Computed values

r²SCAN+rVV10 run on rhombohedral Bi2I2Mg (space group R-3m, rhombohedral) finished: density = 6.19 g/cm³, cohesive energy = 2.64 eV/atom
optB86b-vdW run on TaTe4 (space group P4/mcc) finished: density = 7.79 g/cm³, energy above competing phases = -8 meV/atom, states at Fermi level = 0.33 per eV per atom
r²SCAN run on orthorhombic BrCl2GeK (space group Pnma, orthorhombic) finished: density = 2.87 g/cm³, energy above competing phases = -5 meV/atom, cohesive energy = 3.12 eV/atom
PBE run on KCu2S2 (space group C2/m) finished: density = 3.82 g/cm³, energy above competing phases = 20 meV/atom, cohesive energy = 3.36 eV/atom, states at Fermi level = 0.70 per eV per atom